Simulation summary

When tetragonal Ba3Sn2 (P43212) is calculated with Meep, on r2SCAN+rVV10 with the gap of HSE06, the wire-grid extinction ratio at 365 nm is 26.6 dB and the wire-grid transmittance at 365 nm is 65 %.
We ran r²SCAN on Sc2GaSn3 (Amm2) and found that its magnetic moment is 0.00 μB per atom.
When rhombohedral K3Cu3P2 (0001) (R-3m) is calculated with r2SCAN+rVV10, the ionization energy is 2.02 eV.
When orthorhombic In4AsP3 (Amm2) is calculated with r2SCANh, the static dielectric constant is 12.5.
When monoclinic BaZr5O11 (P21/c) is calculated with r2SCANh, the electronic permittivity is 3.89, the lowest optical vibration at Γ is 52 cm⁻¹ and the highest vibration at Γ, with the longitudinal shift is 827 cm⁻¹.
We ran HSE on monoclinic Ca3Ga2Ge4O14 (C2) and found that its calculated least direct gap is 5.08 eV, its calculated band gap with spin-orbit coupling is 5.08 eV, its density is 4.55 g/cm³ and its energy above competing phases is 21 meV/atom.
When Fe2GeO4 (Fd-3m) is calculated with r2SCAN+U with independent particles and r2SCAN+U's gap, at long wavelengths, the long-wave birefringence by independent particles is 0.003 and the long-wave refractive index by independent particles is 2.06.
When tetragonal Ca4CdTl3 (I4/mmm) is calculated with Ziman's formula (on r2SCAN's electron-phonon coupling, with PBEsol's spin-orbit correction), the rise of the phonon-limited resistivity with temperature at 300 K in r2SCAN, with any correction for spin-orbit coupling is 0.340 % per K.
When hexagonal TmIr3B2 (P6/mmm) is calculated with r²SCAN, the formation energy is -0.77 eV per atom.
We ran Kwant, on bands from HSE06 with spin-orbit coupling on orthorhombic BaS3 (Aea2) and found that its peak forward tunnelling current is -5.04 log₁₀ of A/cm², its tunnelling resistance at zero bias is 3 log₁₀ of Ω cm² and its tunnelling current at a reverse bias of 0.3 V is -0.5 log₁₀ of A/cm².
We ran r2SCAN+U on the (001) surface of Ca6AlCr3Si6O24 (C2/c) (remark: may be polar) and found that its surface energy is 1.95 J/m².
We ran r²SCAN on orthorhombic GdVB4 (Pbam) and found that its calculated band gap is 0.00 eV.
When hexagonal Ti3V2Si3 (11-22) (P63/mcm) is calculated with r²SCAN, the work function is 4.11 eV.
We ran r²SCAN on Magnéli phase V5O9 and found that its density is 4.74 g/cm³, its energy above competing phases is -1 meV/atom and its cohesive energy is 6.15 eV/atom.
When orthorhombic NbPd7 (Cmmm) is calculated with r²SCAN, the magnetic moment is 0.00 μB per atom.
We ran r²SCAN on ZrNi5B2 (Immm) and found that its magnetic moment is 0.00 μB per atom.
When monoclinic CuGaSeS (Cc) is calculated with r2SCAN+rVV10, the density is 5.10 g/cm³, the energy above competing phases is 4 meV/atom and the cohesive energy is 3.87 eV/atom.
When Cu2CdSnSe3S (Cm) is calculated with HSE, the calculated least direct gap is 0.74 eV.
When tetragonal Cs2SbBr5 (I4mm) is calculated with HSE, the calculated band gap is 3.31 eV.
We ran r²SCAN on cubic V3Ni (211) (Pm-3n) and found that its work function is 4.01 eV.
We ran DD-r2SCANH with spin-orbit coupling on beta-Ga2Se3 (Cc) and found that its excess of the least direct gap over the band gap by DD-r2SCANH is 0.00 eV.
When monoclinic CaScAlSiO6 (P21/c) is calculated with r²SCAN, the magnetic moment is 0.00 μB per atom.
We ran r²SCAN on hexagonal GdCdSn (P-62m) and found that its shear modulus is 26 GPa and its Young's modulus is 69 GPa.
When the (111) surface of ZrOS (P213) is calculated with r2SCAN+rVV10, the surface energy is 1.06 J/m².
When tetragonal Mg7Pt2Au2 (112) (I4/mmm) is calculated with r²SCAN, the work function is 3.96 eV.
We ran AMSET without the carriers' screening of phonons (r2SCAN's bands fitted to HSE06's, with spin-orbit coupling) on GaP and found that its mobility of electrons at 600 K by AMSET is 111 cm²/(V s), its peak power factor with electrons at 600 K by AMSET is 59.4 μW/(cm K²), its Seebeck coefficient with 10¹⁹ electrons per cm³ at 600 K by AMSET is -414 μV/K, its peak figure of merit with electrons at 600 K for an assumed lattice is 1.46, its mobility of electrons at 600 K by AMSET along the second-best axis is 111 cm²/(V s) and its rate at which polar phonons scatter electrons in the pure crystal at 600 K is 32.1 per ps.
We ran r²SCAN on orthorhombic BaTeO4 (Pbcn) and found that its formation energy is -1.97 eV per atom.
We ran r²SCAN on TiNbB2 (Amm2) and found that its formation energy is -0.88 eV per atom.
When SrAl2O4 (P63) is calculated with Boltzmann equation in r2SCAN, the share of the lattice thermal conductivity that is tunnelling between modes at 300 K by the Boltzmann equation in r2SCAN is 49.36 %, the ratio of the lattice thermal conductivity in r2SCAN at 300 K in the best direction to that in the worst is 1.42, the lattice thermal conductivity in r2SCAN at 300 K in the worst direction is 1.40 W/(m K), the mean width of the phonons, as a share of their frequency, in r2SCAN at 300 K is 3.4 % and the mean lattice thermal conductivity at 300 K by the Boltzmann equation in r2SCAN is 1.60 W/(m K).
We ran r2SCAN+rVV10 on rhombohedral Bi2SeS2 (R3m) and found that its calculated band gap is 0.82 eV.
We ran r²SCAN on TiNiSi-type MnCoGe and found that its bulk modulus is 152 GPa.
When orthorhombic CdP2 (110) (Pna21) is calculated with r²SCAN, the surface energy is 0.61 J/m².